Simulation summary

Formula  Case  Method  Remark  Result
Cl occupying the oxygen site in underdense a-InGaZnO₄ (ρ = 5.53 g cm⁻³)  nearest neighbors of the original O atom: Ga (1.86 Å), Zn (1.94 Å), In (2.32 Å), In (2.40 Å), EF = EC, vs. ½Cl₂ and ½O₂  hybrid DFT (HSE06)  a learned potential made the glass; not checked against measurements; one site in one model; a lower form of another sort isn't counted  formation energy (charge +1) 2.13 eV
Ru(CH₂CCH₂) on Ru(0001)  -  rev-vdW-DF2  this method missed its lab check  formation energy (against Ru(s), CH4(g) and H2(g)) 3.52 eV
CH₂ on Rh(111)  -  RPBE//rev-vdW-DF2  the same calculation in rev-vdW-DF2 missed its lab check  formation energy (against CH4(g) and H2(g)) 1.19 eV
Mo(PF)F on Mo(110)  -  rev-vdW-DF2  this method missed its lab check  formation energy (against Mo(s), HF(g), PH3(g) and H2(g)) -3.16 eV